{"compound": "ferroelectric Pca2_1 Hf₀.₅Zr₀.₅O₂(001) film sandwiched between Zr(0001) electrodes under short-circuit conditions", "system": "8 cation planes thick, ordered alloy, hcp Zr strained to fit the film, abrupt single-domain model, polarization counted from cubic fluorite, at the interface that the polarization points away from", "method": "r2SCAN+rVV10", "remark": "not checked against measurements; the electrode is strained by up to 6.6%; an electrode reconstructed", "surface density of atomic contacts between the film's zirconium and the electrode's zirconium [per nm²]": 13.9, "minimum Zr–Zr contact distance across the film/electrode interface [Å]": 3.08, "avg. film-to-electrode Zr–Zr contact length [Å]": 3.43}